{"formula": "Al4PAsSb2", "sg": "#160", "xc": "GGA-PBEsol", "calculated widest gap near the Fermi level [eV]": 0.486, "calculated gap between filled and empty levels [eV]": 0.486}
{"formula": "ordered In0.4Ga0.6P", "sg": "#119", "case": "neutral phosphorus vacancy defect (next to 4 Ga), 30 atoms per supercell", "xc": "r2SCAN+rVV10", "calculated widest gap near the Fermi level [eV]": 0.732, "calculated gap between filled and empty levels [eV]": 0.000, "experimental value": "In0.4Ga0.6P (alloy, F-43m): band gap = 1.85 eV (approximate, 30-35 nm film made by In ion implantation into GaP(111) and annealing)"}
{"formula": "CsNaHgS2", "sg": "Cmme", "case": "Li substituting for Hg, 1 in 6", "xc": "HSE", "calculated widest gap near the Fermi level [eV]": 2.903, "calculated gap between filled and empty levels [eV]": 0.000, "net spin moment of the cell [μB]": 1, "largest spin moment on one atom [μB]": 0.249}
{"formula": "PdGeS2Se", "sg": "#12", "case": "oxygen dopant on a sulfur site (2-fold site), 1 out of 12", "xc": "vdW-DF2", "calculated widest gap near the Fermi level [eV]": 1.075, "calculated gap between filled and empty levels [eV]": 1.075}
{"formula": "ordered Sn0.4Ge0.2Si0.4", "sg": "#1", "case": "neutral tin-on-germanium antisite defect (next to 2 Si and 2 Sn), 30 atoms per supercell", "xc": "DD-r2SCANH", "calculated widest gap near the Fermi level [eV]": 0.804, "calculated gap between filled and empty levels [eV]": 0.804}
{"formula": "monocalcium silicate-walstromite", "xc": "HSE", "calculated widest gap near the Fermi level [eV]": 6.559, "calculated gap between filled and empty levels [eV]": 6.559}
{"formula": "Mg2CdZnS4", "sg": "#156", "case": "neutral zinc vacancy defect (site 2 of 2), 48 atoms per supercell", "xc": "HSE", "calculated widest gap near the Fermi level [eV]": 2.592, "calculated gap between filled and empty levels [eV]": 0.032, "net spin moment of the cell [μB]": 2, "largest spin moment on one atom [μB]": 0.361}
{"formula": "demicheleite-(Cl) (bismuth thiochloride)", "sg": "#62", "case": "magnesium dopant on a bismuth site, x_Mg = 12.5%", "xc": "r2SCAN+D3(BJ)", "calculated widest gap near the Fermi level [eV]": 1.960, "calculated gap between filled and empty levels [eV]": 0.000, "experimental value": "undoped BiSCl (SbSI type, Pnma): band gap = 1.89 eV"}
{"formula": "Ga3AlPAs3", "sg": "#7", "case": "beryllium dopant on an aluminum site, 1 out of 4", "xc": "HSE", "calculated widest gap near the Fermi level [eV]": 0.388, "calculated gap between filled and empty levels [eV]": 0.000}
{"formula": "GaAl5P2As4", "sg": "#156", "case": "neutral gallium-on-aluminum antisite defect (site 5 of 5), 48 atoms per supercell", "xc": "HSE", "calculated widest gap near the Fermi level [eV]": 2.031, "calculated gap between filled and empty levels [eV]": 2.031}
{"formula": "Ga3Al4PAs6", "sg": "#8", "xc": "HSE", "calculated widest gap near the Fermi level [eV]": 2.093, "calculated gap between filled and empty levels [eV]": 2.093}
{"formula": "Cd6STe5", "sg": "#21", "case": "neutral cadmium vacancy defect (next to 4 Te), 24 atoms per supercell", "xc": "HSE", "remark": "doubtful: the moment doesn't fit the electron count, so bands are partly filled on this k-mesh", "calculated widest gap near the Fermi level [eV]": 1.175, "calculated gap between filled and empty levels [eV]": 0.000, "net spin moment of the cell [μB]": 1.248, "largest spin moment on one atom [μB]": 0.249}
{"formula": "ordered Sn0.8Ge0.2Te", "sg": "#79", "xc": "r²SCAN", "calculated widest gap near the Fermi level [eV]": 0.669, "calculated gap between filled and empty levels [eV]": 0.669}
{"formula": "ScPbIO6", "sg": "P312", "case": "neutral O vacancy, 27-atom cell", "xc": "HSE", "calculated widest gap near the Fermi level [eV]": 3.103, "calculated gap between filled and empty levels [eV]": 3.103}
{"formula": "ordered InCl0.25I0.75", "sg": "#65", "case": "neutral iodine-on-chlorine antisite defect, 32 atoms per supercell", "xc": "HSE", "remark": "doubtful: the cell's symmetry or starting geometry may have kept it from a lower structure", "calculated widest gap near the Fermi level [eV]": 1.482, "calculated gap between filled and empty levels [eV]": 1.482}
{"formula": "magnesium metasilicate", "sg": "#44", "case": "neutral magnesium-on-silicon antisite defect (site 1 of 2), 30 atoms per supercell", "xc": "DFT-LDA", "remark": "doubtful: the moment doesn't fit the electron count, so bands are partly filled on this k-mesh", "calculated widest gap near the Fermi level [eV]": 4.770, "calculated gap between filled and empty levels [eV]": 0.000, "experimental value": "undoped MgSiO3 (enstatite, Pbca): band gap = 8.8 eV (300 K, normal-incidence specular reflectance)"}